Computed values

Calculations on MgTaCo<sub>6</sub> (P4/mmm) with DFT (PBEsol) yield a minimum optical phonon frequency ω<sub>min</sub> at the Γ point (imaginary modes negative) of 127.4 1/cm.
Calculations on Sr2ErPt4Al3 (P-4m2) with PET-OMat-S (machine-learned potential) yield a minimum optical phonon frequency ω<sub>min</sub> at the Γ point (imaginary modes negative) of 40.95 1/cm.